At the r2SCAN level, Ti3ZnB4 [Pmmm, #47] shows an atomic volume of 10.1 Å³/atom. According to GW (G0W0 from PBEsol), B3As2Sb [I-4m2, #119] (-2% biaxial strain in the (001) plane) has a calculated bandgap energy of 1.09 eV. According to SevenNet-l3i5 (machine-learned potential), ordered Sn0.25Ge0.75 [R-3m, #166] (remark: without LO-TO splitting) has a highest phonon wavenumber at q = 0 (without LO–TO splitting) of 220 cm^-1. According to HSE06, Ba2SrCaS4 [P2/m] (remark: without LO-TO splitting) has a highest phonon wavenumber at q = 0 (without LO–TO splitting) of 251 cm^-1. At the WC level, CaGeN [P4/nmm] (+3% uniaxial strain along [001]) shows a frequency of the lowest Γ-point optical mode (negative values denote imaginary frequencies) of 119.7 cm^-1. According to HSE06, ordered Zr0.25Ti0.75S2 [R-3m, #166] (remark: doubtful: it includes the strain energy of another functional's geometry) has an enthalpy of mixing ΔH_mix from the Fd-3m end members TiS2 and ZrS2 of 9.847 meV atom⁻¹. At the r2SCAN level, α-O (at 3 GPa) shows a maximum atom-resolved spin moment of 0.830 μ_B. At the r2SCAN level, TaMo3 [Fm-3m] shows an atomic volume of 16.1 Å³/atom. According to PBEsol, IrPTe [Pca21, #29] has a low-frequency dielectric constant of 23.8. According to PBEsol, TiInSeS [R3m, #160] has an elastic stiffness constant C13 of 24.99 GPa, an elastic stiffness constant C33 of 63.09 GPa, an elastic stiffness constant C44 of 9.87 GPa, a VRH Poisson's ratio of 0.336, a speed of sound (longitudinal, polycrystalline) of 3.612 km/s and a transverse acoustic velocity vT in polycrystalline form of 1.796 km/s. At the vdW-DF3-opt2 level, Y2In2Se5S [Cm] (-4.5% uniaxial strain along [001]) shows a strain energy per atom of 9.107 meV atom⁻¹ and a uniaxial stress (tension positive) of -2.096 GPa. At the SevenNet-0 (machine-learned potential) level, Rh2NiZn4 [I4/mmm, #139] shows a frequency of the lowest Γ-point optical mode (negative values denote imaginary frequencies) of 46.12 cm^-1.